Computed values

1. SrTiO3 (P63/mmc), +2.4% biaxial strain in the (0001) plane: r2SCAN+D3(BJ) electron effective mass m* 0.69 m0 [expt.: SrTiO3 (phase not stated): electron mass 5.1 m_e (7.5e+19 carriers per cm³, 4.2 K, density-of-states, all ellipsoids, n-type hydrogen-reduced, magnetic susceptibility)]
2. PtK2C2 (P-3m1, #164), (0001) biaxial strain, ε_∥ = +2%, ε_⊥ = 0: PBE0 (remark: doubtful: it includes the strain energy of another functional's geometry) E_strain 3.713 meV per atom
3. MnCrTe2 (P-3m1, #164): MACE-MPA-0 (machine-learned potential) (remark: doubtful: it relaxed to a cell whose proportions differ from the given one's by over 8%) total-energy difference E − E_Pmma -2.78 meV per atom
4. CuCo (P-6m2, #187): EAM (force field) (remark: without LO-TO splitting) highest-frequency Γ mode without LO–TO splitting 294 cm⁻¹